Computed values

Calculations on Cs3RbC4N4 (space group Fmm2) with MACE-MPA-0 (machine-learned potential) yield a highest phonon frequency at q = 0 for the cell used in the calculation of 2127 cm^-1 and a ΔE$_{mix}$ vs. Pmmn RbCN and Pmmn CsCN of 3.119 meV/atom.